Calculated properties

[DD-PBE0 on HSE06 geometries] diamond-cubic germanium, Ru at a substitutional site, at the measured lattice, charge -1, spin 1/2, about C3v symmetry, nucleus: Ru with 4 Ge at 2.34 to 2.37 Å, part of the defect and with the most spin (remark: transition-metal guests' couplings missed their lab check; sensitive to the k-mesh; rough, as it's sensitive to the k-mesh; the orbital term is left out, and may be large): isotropic ¹⁰¹Ru hyperfine coupling a = 7.58 MHz, axial ¹⁰¹Ru hyperfine coupling b (A∥ = a + 2b) = -18.7 MHz